GaHf4Sb2Zr2 (No. 38) by DFT-r2SCAN -> average distance d_avg from Zr to the 11 nearest atoms 3.173 Å
Hf5ZrSi3 (Amm2) by DFT-r2SCAN -> average distance d_avg from Zr to the 11 nearest atoms 3.045 Å
HfZr2Ni3Ga3 (Amm2) by DFT-r2SCAN -> average distance d_avg from Zr to the 11 nearest atoms 2.835 Å
GeHf5Sn2Zr (No. 38) by DFT-r2SCAN -> average distance d_avg from Zr to the 11 nearest atoms 3.099 Å